## pristine Mo(110), C atom (bonded to 3 H and C; C-C 1.53 Å) of intact adsorbed ZnEt2, coverage 0.89 per nm²
PBEsol ΔSCF on r2SCAN+rVV10 geometries results
remark: not checked against measurements; at best metastable, as a reacted form is lower; a charge-transfer final state, so the main line may lie higher
core-level C 1s binding-energy shift (relative to C bonded to 3 H and C in gaseous ZnEt2, after adding the adsorbate-free surface's work function): -1.31 eV

## amorphous InZnO_x (In/Zn = 2/1), In atom (bonded to 6 O at 2.11 to 2.40 Å), defect-free, quenched sample 2
r2SCAN results
remark: such values missed their lab check, which had only other elements; a learned potential made the glass
quadrupole coupling C_Q of ¹¹⁵In: -184 MHz
field-gradient asymmetry η: 0.43

## aqueous cleavage of the Si-O bond of SiH2(SiH3)-OH (a cluster model of silicon) by HF with H3O⁺, 3 further explicit waters, etchant at 1 mol/L, its parts already together, an alternative to the lowest path found, direct path with no adduct
LC-ωPBE-D3(BJ)/SMD//B3LYP-D4 results
remark: this method missed its lab check
Gibbs energy barrier at 25 °C (largest rise from the reactants or any minimum reached first): 52.0 kJ/mol

## gaseous SnH3(tBu), name: (tert-butyl)trihydridotin
ωB97M-V//ωB97X-D3(BJ) results
remark: the ion is at best metastable
Sn 5p share of the extra electron's orbital in the relaxed anion: 35 %
H 1s share of the extra electron's orbital in the relaxed anion: 21 %
C 2p share of the extra electron's orbital in the relaxed anion: 19 %
Sn 5s share of the extra electron's orbital in the relaxed anion: 13 %
C 2s share of the extra electron's orbital in the relaxed anion: 4 %
share of the extra electron's orbital in the relaxed anion that lies outside the free atoms' occupied shells: 8 %

## rock salt AlN with In on 25% of the cation sites, stress-free, one quasi-random Al36In12N48 cell
r2SCAN results
remark: the same calculation in r2SCAN+rVV10 missed its lab check
energy relative to the wurtzite phase: 508.4 meV per formula unit

## gas-phase reaction Mo(CO)5 + B(OH)(OSiH3)2 → MoH(OB(OSiH3)2)(CO)5, second reactant: a molecular model of boron's hydroxyl; surface modeled: silica
ωB97X-D3(BJ) results
remark: the product's new H bridges the metal and a ligand's carbon
reaction entropy at 298 K and 1 bar: -175.1 J/(mol K)
zero-point contribution to the reaction enthalpy: -6.0 kJ/mol

## bixbyite indium(III) oxide, interstitial F, in its lowest form at each charge
HSE06 results
remark: the same atoms are lower as another defect; not checked against measurements
transition level above valence band (+1/0): 0.26 eV
pressure coefficient of the transition level's height above the valence band (+1/0): -9 meV/GPa
pressure coefficient of the transition level's depth below the conduction band (+1/0): 46 meV/GPa

## a-Si₃N₄ with an areal density of 4.3 per nm² for NH₂ and 4.3 per nm² for NH, inhibitor layer of methanethiol (bound by MeSH + NH2* → CH3S* + NH3), 1.16 nm² cell
optB88-vdW//r2SCAN+rVV10 results
remark: r2SCAN+rVV10 missed its lab check on layers' densities and losses; one patch of a glass that a learned potential made; the slab has a lower form; this layer may not form
saturation coverage (until sites run out or further molecules gain over 0.5 eV less than the first): 3.4 molecules per nm²

## h-BN-like AlN with 12.5% B substitution on the cation sublattice, layers constrained to be planar, stress-free, one quasi-random Al42B6N48 cell
HSE06 on r2SCAN+rVV10 geometries results
remark: not checked against measurements
highest filled level relative to the wurtzite phase's (aligned at the anions): 1.23 eV
lowest empty level relative to the wurtzite phase's (aligned at the anions): -0.08 eV

## low-density non-crystalline InGaZnO₄ (mass density 5.24 g/cm³), H atom (neighbours Zn at 1.61 Å (which has 3 O); nearest O at 2.89 and 2.90 Å) at an O vacancy holding two H (charge 0; as two H on metals; the missing O was bonded to 2 Ga and 2 Zn; nearest metals Ga at 1.8 Å, Zn at 2.1 Å, Ga at 2.7 Å, Zn at 2.7 Å and Zn at 3.6 Å)
LAK on r2SCAN geometries results
remark: such values missed their lab check, which had only other elements; a learned potential made the glass; includes a lasting rearrangement of the glass
quadrupole coupling C_Q of ²H: 0.062 MHz
field-gradient asymmetry η: 0.06

## atomic O adsorbed on Ni/Si-terminated NiSi(111) precovered with 10.4 O per nm², 1.16 nm² cell
r2SCAN+rVV10//rev-vdW-DF2 results
remark: the same calculation in rev-vdW-DF2 missed its lab check on clean surfaces; the surface itself rearranges; the layer rearranges into a lower form than its reference; the layer has a lower arrangement that the search missed; the search may have missed a lower arrangement of the layer; may include a further rebuilding of the surface
formation energy (against H2O(g) and H2(g)): -1.66 eV
change in adsorption energy from the clean surface (positive if weaker): -0.24 eV

## alpha-quartz silica (P3₂21), As incorporated on the Si sublattice adjacent to an O vacancy defect, net spin 1 μB at charge 0 and 0 μB at charge -1
HISS results
remark: such barriers missed their lab check, and real ones can be far lower
classical capture barrier from the configuration-coordinate curves (electron capture at charge 0): 0.21 eV
Marcus capture barrier (electron capture at charge 0): 0.16 eV

## c-silicon, substitutional Ga adjacent to interstitial Na, in its lowest form at each charge
r2SCAN results
relaxation volume (charge 0): 17.0 Å³
slope of the formation energy with tensile biaxial strain in the (001) plane (charge 0): -130 meV/%
slope of the formation energy with tensile strain under uniaxial stress along [110] (charge 0, minimum over orientations): -62 meV/%
slope of the formation energy with tensile strain under uniaxial stress along [110] (charge 0, maximum over orientations): -59 meV/%

## gas-phase reaction CoO → Co + O
RPBE//PBE0-D3(BJ) results
remark: not checked against measurements
reaction enthalpy at 298 K: 450.4 kJ/mol

## dicobalt boride (Co₂B) (I4/mcm)
rev-vdW-DF2 results
remark: not checked against measurements
harmonic enthalpy of formation at 298 K: -0.253 eV/atom

## the gas-phase dissociative ionization e⁻ + Mo(NtBu)2Me → Mo(NtBu)Me + NtBu⁺ (rearranged) + 2 e⁻
ωB97M-V//ωB97X-D3(BJ) results
remark: not checked against measurements; the double hybrid and the other functionals disagree
thermochemical threshold energy at 0 K: 10.65 eV

## OsAl (Pm3̄m), substitutional Os on the Al sublattice paired with a single Al vacancy
r2SCAN + transition-state theory with r2SCAN vibrations results
remark: this method missed its lab check on diffusion in compounds; its lowest form is Os vacancy plus 2 × Os on Al's site; a lower path may exist; uses lower magnetic states in which it wasn't relaxed
log10 of the defect's own diffusion coefficient in cm²/s at 300 °C: -30.5

## amorphous InGaO_x (In/Ga = 3/1), 20 non-hydroxyl O atoms (those within 4 Å of the defect) at an O vacancy holding two H (charge +2; as one H on metal and a hydroxyl; the missing O was bonded to 3 In; nearest metals In at 1.8 Å, In at 2.2 Å, In at 2.3 Å, In at 3.7 Å and In at 3.7 Å)
r2SCAN results
remark: not checked against measurements; a learned potential made the glass; without the cell's charged background, about 0.2 eV higher per unit of positive charge
mean initial-state O 1s binding-energy shift (relative to the same atoms without the defect): 0.23 eV

## the gas-phase dissociation W(O)H⁺ → WO + H⁺
ωB97M-V//ωB97X-D3(BJ) results
remark: not checked against measurements; a ground state's spin is unsure
dissociation energy at 0 K: 8.18 eV

## gas-phase reaction TaCl4(O2CH) → TaHCl4 + CO2
PBE0-D3(BJ) results
remark: not checked against measurements
activation enthalpy at 298 K (one step): 134.4 kJ/mol
activation entropy at 298 K and 1 bar (one step): 6 J/(mol K)

## La/Ta co-substituted Hf₀.₅Zr₀.₅O₂ (monoclinic, P21/c) with cation fractions of 6.25% and 6.25%, respectively, clamped to the polar phase's (001) plane at -2% biaxial strain, in its own lowest orientation, one quasi-random Hf14Zr14La2Ta2O64 cell
HSE06 on r2SCAN+rVV10 geometries results
remark: not checked against measurements
theoretical band gap (counting any defect levels): 5.2 eV

## reaction Ti(N(CH3)2)2(NH3)Cl* → Ti(N(CH3)2)2(NH2)Cl* + H* on N/Ti-terminated TiN(100)
r2SCAN+rVV10//rev-vdW-DF2 results
remark: this method puts whole depositions too far uphill
reaction energy (each species adsorbed separately): -0.77 eV

## alpha-Al₂O₃ (0001) after chlorination, with 5.1 singly coordinated Cl and 5.1 bridging OH per nm², etch step *AlCl + HCl(g) → *AlCl-Cl + H (on 1 Cl) (HCl splitting its H-Cl bond), 1.37 nm² cell
RPBE//r2SCAN+rVV10 results
remark: not checked against measurements; other bonds change too; the product isn't quite the equation's
reaction energy (from the separated reactants to the product): 0.38 eV

## bare Cu(111) surface, (cyclopentadienyl)tris(dimethylamido)hafnium adsorbed on a full inhibitor layer of benzenethiol (bound by PhSH → C6H5S* + ½ H2; 5.4 per nm²), 1.48 nm² cell, gas at 10 Pa
transition-state theory on rev-vdW-DF2//r2SCAN+rVV10 results
remark: not checked against measurements; with estimated vibrations
log10 of the equilibrium fractional coverage by the intact molecule, ignoring reactions (250 °C): -10.3

## Cl on O's site in amorphous In-Zn oxide (In:Zn = 1:3), at an O site originally bonded to Zn at 2.02 Å, In at 2.11 Å, In at 2.11 Å, In at 2.45 Å
HSE06 (relaxed in HSE06) results
remark: a learned potential made the glass; not checked against measurements; one site in one model
reaction energy of filling the O vacancy (negative if favourable) (from ½Cl2, charge 0 when empty and +1 when filled, Fermi level at the conduction band minimum): -1.45 eV
reaction energy of filling the O vacancy (negative if favourable) (from ½Cl2, charge +2 when empty and +1 when filled, Fermi level at the conduction band minimum): -0.58 eV

## tellurium atom replacing selenium in a free-standing 1T-HfSe₂ monolayer
dielectric-dependent range-separated hybrid r2SCAN results
most stable charge with Fermi level in mid gap: 0.00 e
only stable charge: 0.00 e

## bare (001) face of TiSi₂ in the C54 structure (Strukturbericht notation), MoCl5 adsorbed on a full inhibitor layer of butanal (bound by butanal → C4H7O* + H*; 3.8 per nm²), 1.57 nm² cell, gas at 10 Pa
transition-state theory on optB88-vdW//r2SCAN+rVV10 results
remark: not checked against measurements; the inhibitors move aside, over an unknown barrier; the slab has a lower form; with estimated vibrations
log10 of the equilibrium fractional coverage by the intact molecule, ignoring reactions (400 °C): 0.0

## 5-layer stack of WS2 in AbA BcB CbC AcA CaC stacking, sites lettered from the bottom, anions in capitals
r2SCAN+rVV10 results
spacing between the facing atomic planes of layers 1 and 2 (from the bottom): 3.126 Å
spacing between the facing atomic planes of layers 2 and 3 (from the bottom): 3.124 Å
spacing between the facing atomic planes of layers 3 and 4 (from the bottom): 3.117 Å
spacing between the facing atomic planes of layers 4 and 5 (from the bottom): 3.134 Å

## BrF₃⁺ → F⁺ + BrF₂ in the gas phase
ωB97M-V//ωB97X-D3(BJ) results
remark: not checked against measurements
dissociation energy at 0 K: 7.77 eV

## antipolar orthorhombic (Pbca) ZrO2 with Y on 6.25% of the cation sites, Ti on 3.12% of the cation sites and compensating vacancies on 1.56% of the O sites, stress-free, one quasi-random Zr29Y2TiO63 cell
PBEsol results
remark: not checked against measurements
energy relative to the polar Pca21 phase: -7.7 meV per formula unit

## bare Ru(0001), (cyclopentadienyl)trimethoxohafnium adsorbed on a full inhibitor layer of acetylacetone (enol) (bound by Hacac → C5H7O2* + ½ H2; 2.5 per nm²), 1.57 nm² cell
optB88-vdW//r2SCAN+rVV10 results
remark: not checked against measurements
molecular adsorption energy (negative if bound): -1.04 eV

## oxidation of the Ge-Ge bond in the SiGe cluster model Ge(GeH₃)(SiH₃)(OH)-GeH₃ by aqueous H₂O₂, 3 further explicit waters, etchant at 1 mol/L, multistep oxidation
ωB97M-V/SMD//B3LYP-D4 results
remark: this method missed its lab check; the change with temperature is unreliable; ωB97M-V's barriers for Ge and SiGe are far above those from measured etch rates
Gibbs energy barrier at 80 °C (largest rise from the reactants or any minimum reached first): 164.1 kJ/mol
log10 of the Eyring rate per bond in s⁻¹ (80 °C, 1 mol/L of etchant): -11.4